Simulation summary

gaseous AlH(NH2), name: amidohydridoaluminium / CCSD(T)//ωB97X-D3(BJ) (remark: not checked against measurements) / vertical IP: 7.72 eV / adiabatic ionization energy: 6.86 eV / vertical EA: 0.68 eV / EA_ad: 1.00 eV / anion vertical electron detachment energy (VEDE): 1.26 eV
gaseous HfFCl3, name: trichlorofluorohafnium / CCSD(T)//ωB97X-D3(BJ) (remark: not checked against measurements) / vertical IP: 12.15 eV / adiabatic ionization energy: 11.60 eV / vertical EA: 0.10 eV / EA_ad: 1.00 eV / anion vertical electron detachment energy (VEDE): 2.29 eV